We ran DFT-r2SCAN on Cs2AgTlCl2F4 in I4/mmm (remark: doubtful: the cell and its end members may not have kept one structure) and found that its energy relative to the composition-weighted average of Cs2AgTlF6 and Cs2AgTlCl6 in their Fm-3m forms is 53.22 meV/atom.
When monoclinic Nb8Ni3Ru in #12 ((001)-plane biaxial strain: -1%) is calculated with DFT-PBEsol, the density of states within about 0.4 eV of the Fermi energy is 0.977 states/eV per atom, the strain energy per atom is 2.637 meV/atom and the mean in-plane stress σ∥ (positive = tensile) is -2.632 GPa.
We ran PET-OMat-S (machine-learned potential) on tetragonal LaNi5Al2 in #139 and found that its formation energy from the elements is -0.38 eV/atom.
When monoclinic Ba2LaAsO6 in #12 is calculated with DFT-PBEsol, the electron band mass is 0.55 m_0.
When orthorhombic Ca2RuIrGaSi in #25 (+4.5% [010]/[100] shear strain) is calculated with rev-vdW-DF2, the density of states within about 0.2 eV of the Fermi energy is 0.338 states/eV per atom, the strain energy per atom is 9.287 meV/atom and the τ is 3.187 GPa.
We ran DFT-PBEsol on Pt5Au in P4/mmm (at 5 GPa) (remark: without LO-TO splitting) and found that its highest-frequency Γ mode without LO–TO splitting is 200 cm-1.
When tetragonal Ti4Pt4SnSi3 in #121 is calculated with DFT-HSE06 (remark: doubtful: it includes the strain energy of another functional's geometry), the formation energy from the elements is -1.07 eV/atom.
We ran DFT-PBEsol on delafossite AgInO2 in #166 and found that its c44 is 11.26 GPa and its isotropic Poisson ratio (VRH) is 0.383.